{"compound": "Cs3TbEr2Se6", "space_group": "C2/m", "method": "r2SCAN+rVV10", "remark": "4f levels left out", "energy above hull (E_hull) [meV per atom]": 1, "calculated density [g/cm3]": 6.00}
{"compound": "Co2NbY2", "space_group": "#71", "method": "r2SCAN", "⟨V_Bader⟩(Y) [Å^3]": 16.4, "⟨V_Bader⟩(Nb) [Å^3]": 23.0, "⟨V_Bader⟩(Co) [Å^3]": 20.7}
{"compound": "AlIn2Mg5", "space_group": "#139", "method": "r2SCAN", "L* value": 95, "CIE a*": -1, "b* value": 1, "metric chroma C*ab": 1}
{"compound": "CsNaAg2I4", "space_group": "I222", "method": "r2SCAN+rVV10", "energy above hull (E_hull) [meV per atom]": 68, "cohesion energy [eV atom⁻¹]": 2.65, "calculated density [g/cm3]": 4.57, "energy of formation including the spin-orbit interaction [eV atom⁻¹]": -0.878}
{"compound": "Cu2ZnHfS4", "space_group": "I-42m", "method": "r2SCAN+SOC", "VB spin splitting [meV]": 0.00, "conduction-band spin splitting Δc [meV]": 0.00, "CB spin-splitting coefficient α [eV Å]": 0.15}
{"compound": "Rh2ScSb", "space_group": "#139", "method": "r2SCAN", "rigidity modulus [GPa]": 64.6, "modulus of elasticity in tension [GPa]": 172, "Poisson's coefficient ν": 0.33, "calculated density [g/cm3]": 9.41, "bulk modulus B [GPa]": 171, "universal anisotropy index A^U": 0.78}
{"compound": "Ba3Sr3InGa2", "space_group": "P-62m", "method": "r2SCAN", "Ba-site Vzz [×10²¹ V/m²]": 6.09, "barium electric field gradient (EFG) asymmetry parameter": 0.09, "Ba quadrupolar coupling constant CQ (absolute value) [MHz]": 34.8, "highest nuclear quadrupole resonance frequency of barium [MHz]": 17.4, "Sr-site Vzz [×10²¹ V/m²]": 2.16, "strontium electric field gradient (EFG) asymmetry parameter": 0.57}
{"compound": "C1b AuMnSb", "method": "r2SCAN", "mean Bader effective charge QB of Mn [e]": 0.79, "mean Bader effective charge QB of Au [e]": -0.64, "mean Bader effective charge QB of Sb [e]": -0.15}